Simulation summary

Formula & Symmetry & Theory & Result \\
\hline
Ba$_{3}$HfNb$_{4}$O$_{15}$ & P4bm, tetragonal & r2SCAN meta-GGA & calculated bandgap 2.67 eV \\
Mn$_{6}$CoIr & Cmmm, orthorhombic & r2SCAN meta-GGA & elastic stiffness C11 155 GPa; elastic stiffness C12 120 GPa; elastic stiffness C13 116 GPa; elastic stiffness C22 190 GPa; elastic stiffness C23 13.7 GPa; elastic stiffness C33 181 GPa \\